Computed values

Q: What does DFT-r2SCAN give for an In atom (bonded to 5 O; to 4 O without the defect; 2.63 Å from the defect) at interstitial H (charge -1; as H on metal; nearest metals Zn at 1.8 Å, In at 1.8 Å, In at 2.6 Å, In at 3.2 Å and Ga at 3.3 Å) in amorphous form of InGaZnO4 (remark: such values missed their lab check, which had only other elements; a learned potential made the glass; usually not the lowest form at this charge; includes a lasting rearrangement of the glass)?
A: The ¹¹⁵In quadrupolar coupling constant C_Q is -260 MHz and the quadrupolar asymmetry parameter η_Q is 0.47.

Q: What does LAK on r2SCAN geometries give for an In atom (bonded to 6 O at 2.11 to 2.35 Å) (the 3rd highest in coupling of 3 such) in non-crystalline In–Ga–Zn oxide with [In]:[Ga]:[Zn] = 5:1:3 (sample 1, generated by quenching, no defect introduced) (remark: such values missed their lab check, which had only other elements; a learned potential made the glass; the sign means little, as η is near 1)?
A: The ¹¹⁵In quadrupolar coupling constant C_Q is -188 MHz.

Task: estimate the DFT-r2SCAN result for an In atom (bonded to 5 O at 2.01 to 2.27 Å) in a-InZnO (In:Zn = 1:3) (sample 1, generated by quenching, no defect introduced) (remark: such values missed their lab check, which had only other elements; a learned potential made the glass).
Answer: ¹¹⁵In quadrupolar coupling constant C_Q -252 MHz and quadrupolar asymmetry parameter η_Q 0.23

Q: What does DFT-r2SCAN give for an In atom (bonded to 6 O; 3.53 Å from the defect) at an O vacancy holding two H (charge 0; as two H on metals; the missing O was bonded to 2 In and 2 Ga; nearest metals Ga at 2.1 Å, In at 2.1 Å, Ga at 2.2 Å, In at 2.5 Å and Ga at 3.3 Å) in amorphous In-Ga oxide (In:Ga = 3:1) (remark: such values missed their lab check, which had only other elements; a learned potential made the glass)?
A: The ¹¹⁵In quadrupolar coupling constant C_Q is -109 MHz and the quadrupolar asymmetry parameter η_Q is 0.45.

Q: What does DFT-r2SCAN give for an In atom (bonded to 6 O; 2.35 Å from the defect) at an O vacancy (charge +2; the missing O was bonded to 2 In and 1 Zn; nearest metals In at 2.3 Å, In at 2.4 Å, Zn at 2.8 Å, In at 2.8 Å and In at 3.1 Å) in non-crystalline In–Ga–Zn oxide with [In]:[Ga]:[Zn] = 2:1:2 (remark: such values missed their lab check, which had only other elements; a learned potential made the glass; the sign means little, as η is near 1)?
A: The ¹¹⁵In quadrupolar coupling constant C_Q is -211 MHz and the quadrupolar asymmetry parameter η_Q is 0.90.

Q: What does LAK on r2SCAN geometries give for an In atom (bonded to 6 O at 2.13 to 2.41 Å) in non-crystalline In–Ga–Zn oxide with [In]:[Ga]:[Zn] = 10:1:1 (sample 3, generated by quenching, no defect introduced) (remark: such values missed their lab check, which had only other elements; a learned potential made the glass; the sign means little, as η is near 1)?
A: The ¹¹⁵In quadrupolar coupling constant C_Q is 76 MHz.

Q: What does HSE06 on r2SCAN geometries give for an In atom (with a share of the trapped electrons; neighbours O at 2.15, 2.17 and 2.36 Å; nearest metal Ga at 2.69 Å; 3.96 Å from the defect) at interstitial H (charge -1; as a hydroxyl; nearest metals Zn at 2.5 Å, Ga at 2.5 Å, In at 2.7 Å, Ga at 2.8 Å and Ga at 2.8 Å) in non-crystalline In–Ga–Zn oxide with [In]:[Ga]:[Zn] = 2:2:1 (remark: such values missed their lab check, which had only other elements; a learned potential made the glass; metals trap two of the electrons, and in HSE06 such forms are almost never as stable as charge +1; the sign means little, as η is near 1)?
A: The ¹¹⁵In quadrupolar coupling constant C_Q is 384 MHz and the quadrupolar asymmetry parameter η_Q is 0.92.

Q: What does DFT-r2SCAN give for an In atom (bonded to 6 O at 2.08 to 2.31 Å) in amorphous form of In2O3 (sample 1, generated by quenching, no defect introduced) (remark: such values missed their lab check, which had only other elements; a learned potential made the glass)?
A: The ¹¹⁵In quadrupolar coupling constant C_Q is 237 MHz and the quadrupolar asymmetry parameter η_Q is 0.38.

Task: estimate the LAK on r2SCAN geometries result for an In atom (bonded to 6 O; to 5 O without the defect; 3.76 Å from the defect) at interstitial H (charge -1; as H on metal; nearest metals Ga at 1.5 Å, Ga at 1.9 Å, Ga at 3.1 Å, Ga at 3.6 Å and In at 3.8 Å) in non-crystalline In–Ga–Zn oxide with [In]:[Ga]:[Zn] = 2:3:1 (remark: such values missed their lab check, which had only other elements; a learned potential made the glass; usually not the lowest form at this charge; includes a lasting rearrangement of the glass).
Answer: ¹¹⁵In quadrupolar coupling constant C_Q -268 MHz

Q: What does HSE06 on r2SCAN geometries give for an In atom (bonded to 6 O at 2.16 to 2.26 Å) in non-crystalline In–Ga–Zn oxide with [In]:[Ga]:[Zn] = 2:1:1 (sample 6, generated by quenching, no defect introduced) (remark: such values missed their lab check, which had only other elements; a learned potential made the glass)?
A: The ¹¹⁵In quadrupolar coupling constant C_Q is 146 MHz.

Task: estimate the DFT-r2SCAN result for an In atom (bonded to 5 O at 2.10 to 2.22 Å) in non-crystalline In–Ga–Zn oxide with [In]:[Ga]:[Zn] = 4:1:1 (sample 4, generated by quenching, no defect introduced) (remark: such values missed their lab check, which had only other elements; a learned potential made the glass).
Answer: ¹¹⁵In quadrupolar coupling constant C_Q 331 MHz and quadrupolar asymmetry parameter η_Q 0.07

Task: estimate the DFT-r2SCAN result for an In atom (bonded to 5 O at 2.03 to 2.45 Å) in non-crystalline In–Ga–Zn oxide with [In]:[Ga]:[Zn] = 1:1:2 (sample 6, generated by quenching, no defect introduced) (remark: such values missed their lab check, which had only other elements; a learned potential made the glass).
Answer: ¹¹⁵In quadrupolar coupling constant C_Q -250 MHz and quadrupolar asymmetry parameter η_Q 0.59